Simulation summary

crystal & system & functional & remark & E(parent bulk) − E(monoclinic P21/c bulk) [meV per cation] \\
\hline
freestanding (001)-oriented tetragonal Hf$_{0.5}$Zr$_{0.5}$O$_2$ (P42/nmc) thin film with a thickness of 6 cation layers & indexing cell: 3.6 × 3.6 × 5.2 Å, cation order: alternating Hf/Zr planes, H$_2$O coverage: 4 per 26 Å² cell on each face & HSE06 on r2SCAN+rVV10 geometries & not checked against measurements & 124.3 \\
unsupported (010) nanosheet comprising 2 cationic layers of antipolar Pbca-HfO$_2$ & indexing cell: 10.0 × 5.2 × 5.0 Å, adsorbates: none & HSE06 on r2SCAN+rVV10 geometries & not checked against measurements & 57.8 \\
a free-standing (001) film of 6 cation layers cut from polar orthorhombic (Pca21) ZrO2 & polar axis c, with 1 H2O taken up on each face per 27 Å² cell, faces named by its polarization as cut & one-shot HSE06 on r2SCAN+rVV10 orbitals and geometries & not checked against measurements & 62.4 \\